At the RPBE//rev-vdW-DF2 level, AlH3(N(CH3)3) adsorbed on Al-terminated RuAl(100) precovered with 1.9 tmm per nm² (1.07 nm² cell, tmm: trimethylenemethane) (remark: the same calculation in rev-vdW-DF2 missed its lab check on clean surfaces) shows an energy of adsorption (negative = exothermic) of -1.06 eV and an E_ads − E_ads(clean surface), positive if weaker of 0.22 eV.
At the r2SCAN+rVV10 level, the 180° domain wall on the (31-40) plane in wurtzite MgS (IDB* structure, kink-kink separation 3.5 cells, kink-mediated wall motion using the existing kinks) shows an average magnesium bond length within a domain of 2.445 Å, a d_mean(Mg) at the domain wall of 2.443 Å and an average bond distance around Mg in the transition state of domain-wall migration of 2.440 Å.
At the r2SCAN level, the asymmetric 21.8° tilt grain boundary about [0001], (5 -8 3 0)/(1 -1 0 0) in hcp Ru (remark: not checked against measurements) shows a GB energy of 2.06 J m⁻².
At the RPBE on r2SCAN geometries level, slip by 1/6[11-2] on the (111) plane in AuCu3 in No. 221 (cut at d = 2.12 Å, in-plane biaxial strain ε_∥ = +2% (tension positive)) (remark: not checked against measurements) shows an unstable stacking energy, atoms relaxed only perpendicular to the fault plane of 175 mJ/m² and a generalised stacking fault energy at complete slip, with relaxation restricted to the normal direction of 139 mJ/m².
At the PBEsol + Landauer transport level, a junction of one Al-terminated and one Al2-terminated θ-CuAl2(110) electrode separated by a layer of O with an areal density of 3.3 atoms nm⁻² (listed in order from bottom to top, close-packed rows aligned in plane) (remark: the same calculation in r2SCAN missed its lab check on sharp joins of pure metals; an idealized interface) shows an AR of 0.454 fΩ m², a mean electron reflection probability of 29.5 % and a Landauer conductance per unit cross-sectional area of 0.6507 ×10¹⁵ S/m².
At the optB88-vdW//r2SCAN+rVV10 level, the reaction O-H* + HfCl4 → O-HfCl3* + HCl at a full inhibitor layer of hexanethiol (bound by HexSH + OH* → C6H13S* + H2O; 4.2 per nm²), less one molecule per cell, on amorphous HfO2 with 6.7 OH/nm² (1.19 nm² periodic slab model) (remark: not checked against measurements; one patch of a glass that a learned potential made) shows a reaction energy before product desorption, relative to the separated reactants of -1.26 eV.
According to TASK, an O vacancy close to the interface between SiO2 and 4H-SiC(1-100) (at a depth of 4.6 Å in amorphous SiO2 from interface 2, 2-fold coordinated by Si) (remark: one site in one model; shallow levels aren't counted) has a favored charge state with the Fermi energy at the 4H-SiC VBM of 2 e and a lowest-formation-energy charge state at the 4H-SiC conduction band minimum of 0.00 e.
According to LDA, layered hexagonal AlN alloyed with In (41.7% of the cation sublattice), flat layers imposed (fully relaxed Al28In20N48 supercell, one special quasi-random structure) (remark: not checked against measurements) has an energy relative to the wurtzite phase of 329.7 meV per formula unit.
According to rev-vdW-DF2, Co(acac) adsorbed on Co(0001) (acac: acetylacetonate) (remark: this method missed its lab check) has an E_form using solid Co and CH4, H2O and H2 gases as references of 4.95 eV.
At the r2SCAN+rVV10 level, wurtzite-type Al0.75Sc0.25N substituted with zinc on 6.25% of the cation sites and compensating nitrogen vacancies on 2.08% of the nitrogen sites (fully relaxed Al33Sc12Zn3N47 supercell, one special quasi-random structure) (remark: this method missed its lab check) shows a thickness coupling coefficient kt² of 14.3 %.
At the scalar-relativistic Hartree-Fock level, an isolated Li⁰–Mg⁰ atom pair (lowest-energy electronic solution found, head-on encounter, energy as E_CM) (remark: not checked against measurements) shows a minimum internuclear distance at a collision energy of 1000 eV of 0.1891 Å and a minimum internuclear distance at a collision energy of 3000 eV of 0.0980 Å.
At the scalar-relativistic ωB97M-V level, an isolated Si⁰–W⁰ atom pair (classical trajectories on the repulsive branch of the lowest potential curve found, at the stated c.m. energy) (remark: not checked against measurements) shows a transport cross section at 100 eV of 3.93 Å², a transport cross section at 300 eV of 2.41 Å², a transport cross section at 1000 eV of 1.25 Å² and a transport cross section at 3000 eV of 0.637 Å².
At the optB88-vdW//rev-vdW-DF2 level, AlH(CH3)2(a) → AlH(CH3)(a) + CH3(a), Al3Sc(111), Al/Sc termination (remark: this method puts whole depositions too far uphill) shows an energy change of the surface reaction, each species adsorbed on its own of -0.20 eV.
According to optB86b-vdW on r2SCAN geometries, Mo(W) in tungsten hemicarbide (W2C) in No. 162 (rich conditions defined by equilibrium with the elemental solids or by vacancy formation energies falling to zero, other intermetallic or compound phases disregarded) (remark: not checked against measurements) has an E_sol(Mo), W-rich, μ_Mo = E_bulk(Mo) of -0.23 eV and an E_sol(Mo), C-rich, μ_Mo = E_bulk(Mo) of -0.31 eV.
At the ωB97M-V//PBE0-D3(BJ) level, the gas-phase reaction SiHCl3 + HF → SiHFCl2 + HCl shows a ΔH_298K for the reaction of -49.2 kJ mol⁻¹, a ΔG_rxn at 298 K and 1 bar of -52 kJ mol⁻¹, a ΔG_rxn at 500 K and 1 bar of -54 kJ mol⁻¹ and a ΔG_rxn at 700 K and 1 bar of -56 kJ mol⁻¹.
At the HSE06 on r2SCAN+rVV10 geometries level, Ga_Zr at the 180° domain wall on (010) in polar orthorhombic ZrO2 (space group Pca2_1) (opposite tetragonal-mode signs in the two domains, no polar-layer offset (locally Pbca), q = -1, defect at nonpolar parent coordinates (0, 0, 0), 54 Å² of DW per defect) (remark: not checked against measurements; uncorrected for its images' field, which can attract the wall) shows an energy of attraction between the defect and the domain wall (negative if they repel) of 0.002 eV and a magnitude of the energy change of the defect from one domain to the other of 0.002 eV.